First-principles data

DFT-PBEsol run on Ti4Nb4Rh (I4/mmm), point defect Nb_Ti (q = 0), 27-atom cell, from the pure elements finished: formation energy = 0.05 eV
AK13 run on Cu3Nb2O8 (P-1), point defect Ir_Cu (site 1 of 2), 1 in 6 (remark: not the ground state) finished: net spin moment of the cell = 4.003 μB, largest spin moment on one atom = 0.615 μB
hybrid DFT (HSE06) run on Al5P2As3 (C2) finished: formation energy = -0.67 eV/atom
MS0 run on SnPb3O8 (Pm) finished: density of states within about 0.4 eV of the Fermi level = 0.477 states/eV per atom
DFT (r2SCAN) run on In2HfSiO7 (Cm), point defect Ge_In, 1 in 6 finished: lattice constant a = 6.601 Å, lattice constant b = 8.662 Å, lattice constant c = 5.215 Å, mean distance from the doped site to its 6 nearest neighbours = 2.044 Å, change in volume per atom = -1.907 %
AM05 run on Rb2PdPtO4 (Pm), neutral Rb vacancy (next to 6 O and 3 Pt), 32-atom cell (remark: doubtful: the average over energy may be far from the value at the Fermi level itself, and can even change the other way) finished: density of states within about 0.4 eV of the Fermi level = 0.768 states/eV per atom
TASK run on Hf3Zr2S5Se5 (Cm) (remark: doubtful) finished: electron effective mass = 0.61 m_e
PBEsol+D3 run on Al3B2As5 (Imm2) finished: electron effective mass = 0.29 m_e